formula & case & method & remark & ¹⁷O QCC (C_Q) [MHz] & electric-field-gradient (EFG) asymmetry η \\
\hline
low-density non-crystalline InGaZnO4 (mass density 5.24 g/cm³) & O atom (bonded to 2 Ga and 1 Zn; 1.68 Å from the defect) at interstitial H (charge +1; as a hydroxyl; nearest metals Ga at 2.5 Å, Ga at 2.6 Å, Zn at 2.6 Å, In at 2.7 Å and Ga at 2.9 Å) & r2SCAN & such values missed their lab check; a learned potential made the glass & 4.66 & 0.34 \\